Formula  Symmetry  System  Functional  Remark  Result
MgRuO4  -  (001) film, ~10 Å thick, indexed on the ordered crystal's axes, outermost O replaced by Se  r2SCAN meta-GGA  -  net magnetization 0.17 μ_B/atom
CoTeBr  Pmmn  neutral Br vacancy, 24-atom cell, from the pure elements  HSE06 hybrid DFT  doubtful: it includes the strain energy of another functional's geometry  E_form 1.17 eV
silver gallium sulfide (100) surface  Pmn21  thickness t = 7.8 Å  HSE06 hybrid DFT  -  ionisation energy 6.39 eV
AlB2-type molybdenum diboride  -  neutral missing boron atom (VB), 24-atom supercell, Mo-rich conditions  r2SCAN+rVV10  doubtful: it includes the strain energy of another functional's geometry  E_form -0.78 eV
Ba2Pd3AgSb4  P-4m2  -  HSE06 hybrid DFT  -  DOS within ~0.4 eV of EF 0.384 states/eV per atom
Pd5Ag3 (110) surface  Fmmm  thickness t = 4.5 Å  HSE06 hybrid DFT  doubtful: it includes the strain energy of another functional's geometry  specific surface energy 1.09 J/m^2
4H-silver iodide  P63mc  sheet, layer number N = 1  DFT-LDA  -  ionisation energy 5.85 eV
Sn6Te5  C2/m  -  AM05  -  computed E_gap 0.00 eV
Cu2HgSiSSe3  Cm  -  MS-PBEl  -  mh* (harmonic average over directions) 0.240 m_0
W2PtPd3 (110) surface  Pmm2  thickness t = 6.8 Å  r2SCAN meta-GGA  -  workfunction 5.13 eV
IrBiS  Pca21  -  DFT (PBEsol)  -  computed E_gap 0.53 eV
Sr2Pd  I4/mcm  -  vdW-DF-cx  -  DOS within ~0.2 eV of EF 0.503 states/eV per atom
Co5Ge3 (10-11) surface  P63/mcm  thickness t = 5.6 Å  DFT (PBEsol)  -  DOS within ~0.2 eV of EF 1.159 states/eV per atom; electron spin polarization in an energy window around EF -44.74 %; maximum local spin moment 1.384 Bohr magnetons
Zr5Ru4Ni  P4/mmm  -  r2SCAN+rVV10  -  DOS within ~0.2 eV of EF 0.582 states/eV per atom
RbAlS2  Ama2  -  SevenNet-0+D3(BJ) (machine-learned potential)  without LO-TO splitting  ω_max(Γ) 495 1/cm
CrPt5  Cm  -  PET-OMat-S (machine-learned potential)  -  GH 60.39 GPa; Young's modulus (Voigt–Reuss–Hill average) 164.5 GPa; highest Γ-point phonon frequency of the simulation cell 210.5 1/cm; νH 0.362; polycrystalline longitudinal sound velocity 3.866 km/s; vt (polycrystal) 1.798 km/s
Ca2HfPt7P3  F222  Co substituting for Pt (site 2 of 4), 1 in 14  TM  -  DOS within ~0.4 eV of EF 0.375 states/eV per atom
NiZn2Al6  P31m  -  r2SCAN meta-GGA  -  lattice constant a 6.907 angstrom; cell length c 3.262 angstrom
HgZn2Te3  P3m1  -  DFT (PBEsol)  -  lowest optical-branch frequency at the BZ center (negative for an imaginary mode) 24.39 1/cm
KSc2F7  Cmmm  -  DD-PBE0  -  computed largest Eg near the Fermi energy 11.32 eV; computed highest occupied to lowest unoccupied eigenvalue gap 11.32 eV
InMnF3  C2/m  (100) surface, 10.8 Å film  DFT (PBEsol)  not the ground state  specific surface energy 0.19 J/m^2
Hf3Zr3Zn2O2  Cm  -  DFT (PBEsol)  -  DOS within ~0.4 eV of EF 0.660 states/eV per atom; GH 81.55 GPa; Young's modulus (Voigt–Reuss–Hill average) 207.5 GPa; highest Γ-point phonon frequency of the simulation cell 461.4 1/cm; alloy formation enthalpy from the Cmcm parent compounds Zr3ZnO and Hf3ZnO -0.033 meV atom⁻¹; νH 0.272
PdN2O6  P21/c  sheet, 2 layers  DFT-LDA  -  CBM effective mass 7.83 m_0
FeCo5  R32  -  r2SCAN meta-GGA  -  DOS within ~0.4 eV of EF 0.904 states/eV per atom; electron spin polarization in an energy window around EF -74.13 %; maximum local spin moment 2.825 Bohr magnetons
In2PAs  P4/mmm  Ge substituting for As, 1 in 8  r2SCAN meta-GGA  -  DOS within ~0.4 eV of EF 0.479 states/eV per atom
CrSeI  Pmmn  -  HSE06 hybrid DFT  -  net magnetization 1.00 μ_B/atom
FePt4Ni4 (110) surface  I4/mmm  thickness t = 11.1 Å  EAM (force field)  -  specific surface energy 2.58 J/m^2
VPtS2Se2  C2/m  -  r2SCAN meta-GGA  -  net magnetization 0.19 μ_B/atom
Ag4CuAuN2Te8  P-4  -  r2SCAN+SOC  -  computed E_gap 0.00 eV
BaIrPtO6  P312  -  SevenNet-0 (machine-learned potential)  -  elastic stiffness coefficient c44 27.70 GPa; νH 0.377; polycrystalline longitudinal sound velocity 3.988 km/s; vt (polycrystal) 1.770 km/s; Debye temperature derived from elastic moduli 237.6 K
Pd2Ge  P31m  substitutional indium impurity at the palladium site (InPd) (11-fold site), 1 out of 18  DFT (PBEsol)  -  substitution energy E_sub 0.92 eV
Cs2SnZn2Te4 (010) surface  C2/m  thickness t = 6.7 Å  r2SCAN meta-GGA  -  ionisation energy 3.06 eV